First-principles data

## missing O atom near the interface of noncrystalline SiO2 with the β-Ga2O3(-201) surface, 2.9 Å into the β-Ga2O3 from interface 1, total charge +2, reaction: H in the O vacancy + H on a nearby anion → the vacancy + H2
r²SCAN + harmonic transition-state theory results
remark: one path at one site in one model; only H's modes are counted; no tunnelling; not checked against measurements
hydrogen/deuterium rate ratio of the forward reaction at 125 °C: 3.3
hydrogen/deuterium rate ratio of the forward reaction at 400 °C: 2.2
hydrogen/deuterium rate ratio of the back reaction at 125 °C: 2.2
hydrogen/deuterium rate ratio of the back reaction at 400 °C: 2.0

## O vacancy in the vicinity of the a-SiO2/a-Al2O3 interface, 5.2 Å into the amorphous Al2O3 from interface 1, total charge 0, reaction: among the atoms of the O vacancy + H2, a step that breaks Al-O, Al-H, Al-H, Al-O, Al-H and Al-O and forms Al-O, Al-O, Al-O and Al-H
r²SCAN + harmonic transition-state theory results
remark: one path at one site in one model; a more direct path may be much lower; more than one step, with one saddle converged; only H's modes are counted, with one too many at the saddle; no tunnelling; not checked against measurements
hydrogen/deuterium rate ratio of the forward reaction at 125 °C: 1.4
hydrogen/deuterium rate ratio of the forward reaction at 400 °C: 1.1

## ordinary bond between two As atoms in the near-interface region of Al2O3 on (001)-oriented, As-terminated In0.5Ga0.5As, 1.2 Å into the In0.5Ga0.5As from interface 1, the upper As-terminated (001) face of In0.5Ga0.5As against Al2O3, total charge 0, reaction: among the atoms of As-As + HCl, a step that breaks As-As and As-H and forms As-As and As-H
r²SCAN + harmonic transition-state theory results
remark: one path at one site in one model; a more direct path may be much lower; only H's modes are counted, with one too many at the saddle; no tunnelling; not checked against measurements
hydrogen/deuterium rate ratio of the forward reaction at 125 °C: 2.0
hydrogen/deuterium rate ratio of the forward reaction at 400 °C: 1.4
hydrogen/deuterium rate ratio of the back reaction at 125 °C: 2.0
hydrogen/deuterium rate ratio of the back reaction at 400 °C: 1.4

## SiO2 on Si0.75Ge0.25(110) coherently strained to Si, Si dangling bond (backed by three Si, a centre of the Pb family) near the interface, 0.7 Å into the Si0.75Ge0.25 from interface 2, total charge 0, reaction: Si-H + H′2 → Si-H′ + HH′
r²SCAN + harmonic transition-state theory results
remark: one path at one site in one model; only H's modes are counted; no tunnelling; the same calculation in HSE06 missed its lab check
hydrogen/deuterium rate ratio of the forward reaction at 125 °C: 2.7
hydrogen/deuterium rate ratio of the forward reaction at 400 °C: 2.3
hydrogen/deuterium rate ratio of the back reaction at 125 °C: 2.7
hydrogen/deuterium rate ratio of the back reaction at 400 °C: 2.3